Calculated properties

crystal & symmetry & method & remark & energy of mixing from Li4ScNbN4 and Na4ScNbN4 in the P2/m structure [meV/atom] \\
\hline
NaLi3ScNbN4 & Pm & PET-OMat-S (machine-learned potential) & doubtful: the cell and its end members may not have kept one structure & 47.23 \\
Na3LiScNbN4 & Pm & PET-OMat-S (machine-learned potential) & doubtful: the cell and its end members may not have kept one structure & 24.48 \\